Calculated properties

gas-phase reaction [ZnH(vinyl)]2 → 2 ZnH(vinyl) by r2SCAN-D4//PBE0-D3(BJ) (remark: not checked against measurements) -> dissociation enthalpy (T = 298 K) 46.0 kJ/mol